Task: estimate the scalar-relativistic ωB97M-V result for an isolated neutral V–Re atom pair (lowest-energy state found, with respect to the isolated atoms) (remark: not checked against measurements).
Answer: interaction energy at a separation of 0.7 Å 663.3 eV, interaction energy at a separation of 0.8 Å 372.1 eV and interaction energy at a separation of 0.9 Å 212.8 eV

Q: What does r²SCAN+rVV10 on rev-vdW-DF2 geometries give for an ordered monolayer of the phosphonic acid C12H11O3P (R-PO(OH)2 → RPO3H* + H*, R = biphenyl-4-yl, H* on a surface anion) on unmodified HfO2(001) in the monoclinic phase (2.53 molecules per square nanometre, with 2 in the computational cell) (remark: not checked against measurements; protons moved, so the layer isn't quite the equation's product; includes a rearrangement of the surface)?
A: The per-molecule reaction energy ΔE_r (from the uncoated surface and gaseous reactant, ΔE_r < 0 favorable) is -4.76 eV.

Task: estimate the rev-vdW-DF2 result for Si/Ti-terminated Ti5Si3(0001) with adsorbed SiF2 (remark: the program warned about an electronic state).
Answer: vibrational zero-point energy change accompanying adsorption 0.04 eV, net Bader charge of the adsorbate -0.96 e, ΔΦ upon adsorption (1 adsorbate per 1.44 nm²) 0.18 eV and highest harmonic vibrational frequency of the adsorbate 593 1/cm

Q: What does HISS give for hydrogen interstitial (H_i) in amorphous Ga-Zn oxide with Ga:Zn = 1:5 (number of atoms: 150, sample index: 3) (remark: a learned potential made the glass; not checked against measurements)?
A: The position of the (+1/-1) defect level below the bottom of the conduction band (energetically most favourable site for each charge, hydride centres only at -1) is -0.31 eV and the trap depth below E_C of the (+1/-1) level, with the energetically preferred site taken for each charge is -0.26 eV.

Task: estimate the HSE result for Si on Hf's site near the interface of amorphous HfO2 on amorphous InGaZnO4 (2.5 Å into the amorphous HfO2 from interface 2, at a site bonded to 6 O) (remark: one site in one model; includes a wider rearrangement of the stack; this method missed its lab check; includes rebonding).
Answer: ΔQ (+2/0) 14.0 amu^½ Å

Q: What does r²SCAN give for an O atom (bonded to 2 In and 1 Zn; to 3 In without the defect; 2.83 Å from the defect) at an O vacancy holding two H (charge 0; as two H on metals; the missing O was bonded to 4 In; nearest metals In at 1.9 Å, In at 2.4 Å, In at 2.6 Å, In at 3.5 Å and In at 3.6 Å) in a-In–Ga–Zn–O with cation ratio In:Ga:Zn = 2:1:1 (remark: not checked against measurements; a learned potential made the glass; includes a lasting rearrangement of the glass; with the core hole its sign may differ)?
A: The initial-state contribution to the O 1s binding energy shift from the average over O atoms in the defect-free film is -0.07 eV and the ΔE_B(O 1s, initial state) with respect to the same site in the defect-free cell is 0.27 eV.

Q: What does r²SCAN+rVV10 give for EtOH adsorbed on amorphous SiO2 with 2.1 OSiMe3 and 2.1 OH per nm² (molecularly adsorbed at 0.69 per nm²) (remark: distant slab atoms move, so it may depend on the cell's size; one small patch, and a learned potential made the glass; the surface is metastable, as it has a lower form)?
A: The length of the shortest O-H···O H-bond, measured from the surface H atom to the acceptor is 1.63 Å, the largest-magnitude change in O-H bond length on adsorption (signed) is 0.013 Å and the largest-magnitude change in C-O bond length on adsorption (signed) is 0.010 Å.

Q: What does GGA-PBEsol give for B3-type AlN with Yb at 25% cation-site occupancy (relaxed lattice parameters and positions (zero stress), one Al36Yb12N48 SQS, no configurational averaging) (remark: not checked against measurements)?
A: The E − E_wz is 103.2 meV per formula unit.